| Crystal | Space group | Case | Functional | Remark | Result |
|---|---|---|---|---|---|
| out-diffusion of O at the ε-TaN(10-11) surface terminated by N | - | O_sub → O_ads between lowest-energy sites, starting depth ≤ 2.15 Å, weakest-bound of 4 adatoms per cell (4.8 nm⁻²), the rest coadsorbed | rev-vdW-DF2 | not checked against measurements; metastable, as a structure with another adatom moved lies lower; the saddle leads to a state with a displaced host atom; the saddle leads to a state with another adatom moved; not the effective barrier, as the route passes a lower minimum that would trap the atom | ETS − EIS without zero-point energy 1.73 eV |
| HfZrO4 | Pc | Mg on Hf's site next to W on Hf's site, polar orthorhombic phase, Hf and Zr in alternate (001) planes, charge +1, spin 1/2, about C1 symmetry, nucleus: W with 7 O at 1.77 to 2.27 Å, part of the defect, 3.77 Å from the atom with the most spin | HSE06 | transition-metal guests' couplings missed their lab check; the PAW potential made test molecules' isotropic parts too large; the isotropic part lacks core polarization; in a test radical the isotropic part was over 25% off the all-electron value | isotropic component of the ¹⁸³W hyperfine interaction -0.66 MHz |
| polar orthorhombic (Pca21) HfO2 with Y on 12.5% of the cation sites and compensating vacancies on 3.12% of the O sites | - | clamped to the polar phase's (001) plane at 0% biaxial strain, in its own lowest orientation, one quasi-random Hf28Y4O62 cell | r2SCAN+rVV10 | - | effective coordination number of Y 6.8; average bond distance of Y to its bonded neighbors 2.285 Å; effective coordination number of Hf 6.5; average bond distance of Hf to its bonded neighbors 2.124 Å; effective coordination number of O 3.4; average bond distance of O to its bonded neighbors 2.137 Å |
| β-Si3N4 | - | silver at an interstitial site (Ag_i), charge 0, spin 1/2, about C3h symmetry, nucleus: N with 3 Si at 1.74 to 1.75 Å, 2.86 Å from the atom with the most spin, mean of 6 alike | DD-PBE0 on HSE06 geometries | - | isotropic ¹⁴N hfcc 8.32 MHz; axial part b of the ¹⁴N hyperfine interaction (A∥ = a_iso + 2b) 1.23 MHz; ¹⁴N quadrupole coupling constant e²qQ/h -2.32 MHz; Voronoi spin population of the atom 0.034 electrons |